Calculated properties

1. (110) face-centered tetragonal In surface, slab thickness = 21.9 Å: PBE average nearest-neighbor distance ⟨dNN⟩ 3.361 angstrom, film thickness measured between the outermost atomic centers 19.71 angstrom
2. Ge2BiSb3Te8 (Pm), 2D sheet, N = 2 layers: rSCAN (remark: doubtful) ionization potential 5.31 eV
3. CsKAgBiI2Br4 (I-4m2): WC (remark: doubtful: it includes the strain energy of another functional's geometry) alloy formation enthalpy from the F-43m parent compounds CsKAgBiBr6 and CsKAgBiI6 4.566 meV atom⁻¹
4. Sn2ZnO3 (P21/m), Au substituting for Zn, 1 in 4: LDA calculated largest gap near EF 0.440 eV, calculated ε(lowest unoccupied) − ε(highest occupied) 0.000 eV
5. Pb4SnS4Te (Cm), neutral O interstitial, 30-atom cell, from the pure elements: PBEsol (remark: doubtful) defect formation enthalpy ΔHf -0.66 eV
6. (110) fluorite-type PtAl2 surface (Fm-3m), slab thickness = 8.4 Å: PBE surface energy γ 1.31 J/m2
7. PtPdSi2 (Pmc21), (010) surface, 17.8 Å film: PBE workfunction 4.86 eV
8. CdTiBrCl5, sheet: PET-OMat-S (machine-learned potential) E_form -1.50 eV/atom
9. AuAgIn (F-43m): PBEsol (remark: doubtful) shear sound speed (polycrystalline) 0.325 km s⁻¹, elastic Debye temperature θD 39.77 K
10. (100) AlSc4N5 surface (I4/m), slab thickness = 13.9 Å: r2SCAN conduction band minimum below the vacuum level 2.93 eV
11. rock-salt PbSe (Fm-3m), (110) surface, 17.4 Å film: LDA surface energy γ 0.51 J/m2
12. rock-salt CaSe (Fm-3m), Te_Se, 1/16 substitution: SevenNet-0 (machine-learned potential) substitution energy 0.92 eV